| Crystal | Space group | Case | Theory | Mean electron effective mass [m_e] |
|---|---|---|---|---|
| InGaAlP3 | Imm2, #44 | - | rSCAN | 0.17 |
| rutile-type calcium dibromide | - | - | DFT (PBEsol) | 0.78 |
| AgAuS | Cmcm, #63 | - | DFT (PBEsol) | 0.11 |
| dolomite-type CaB2SnO6 | - | at 16 GPa | AM05 | 0.80 |